[r2SCAN+rVV10] Cs2ScPaTe4 (P2/m): sizes of spin moments (with spin-orbit coupling, Sc) = 0.20 μB, sizes of spin moments (with spin-orbit coupling, Pa) = 1.23 μB
[DFT-r2SCAN] ZrCoIr (Imma): sizes of spin moments (with spin-orbit coupling, Co) = 1.72 μB, sizes of spin moments (with spin-orbit coupling, Ir) = 0.20 μB, net spin moment (with spin-orbit coupling) = 1.77 μB per formula unit
[DFT-r2SCAN] K2NpTiO6 (Fm-3m): sizes of spin moments (with spin-orbit coupling, Np) = 0.94 μB
[DFT-r2SCAN] NiRh2Ir2 (Immm): sizes of spin moments (with spin-orbit coupling, Ni) = 0.27 μB, net spin moment (with spin-orbit coupling) = 0.41 μB per formula unit
[DFT-r2SCAN] Ni4Rh4Pt (I4/mmm): sizes of spin moments (with spin-orbit coupling, Ni) = 0.94 μB, sizes of spin moments (with spin-orbit coupling, Rh) = 0.86 μB, sizes of spin moments (with spin-orbit coupling, Pt) = 0.42 μB, net spin moment (with spin-orbit coupling) = 7.23 μB per formula unit
[r2SCAN+U] Sr2BiNiO6 (I4/m): sizes of spin moments (with spin-orbit coupling, Ni) = 1.07 μB, net spin moment (with spin-orbit coupling) = 1.00 μB per formula unit
[r2SCAN+rVV10] Cs2NaAmCl6 (Fm-3m): sizes of spin moments (with spin-orbit coupling, Am) = 5.52 μB, net spin moment (with spin-orbit coupling) = 5.83 μB per formula unit
[DFT-r2SCAN] Eu3Cu8Sn4 (P63mc): sizes of spin moments (with spin-orbit coupling, Eu) = 6.76 μB
[r2SCAN+U] RbTlPuCl6 (Cc): sizes of spin moments (with spin-orbit coupling, Pu) = 3.68 μB, net spin moment (with spin-orbit coupling) = 3.86 μB per formula unit
[r2SCAN+rVV10] Ca2La3Sb3 (P63/mcm): sizes of spin moments (with spin-orbit coupling, La) = 0.17 μB, net spin moment (with spin-orbit coupling) = 1.67 μB per formula unit
[DFT-r2SCAN] Ta4VS8 (P6_3/mmc): sizes of spin moments (with spin-orbit coupling, V) = 1.83 μB
[DFT-r2SCAN] Sc4CoRh2Au (R-3m): sizes of spin moments (with spin-orbit coupling, Co) = 1.52 μB, sizes of spin moments (with spin-orbit coupling, Rh) = 0.21 μB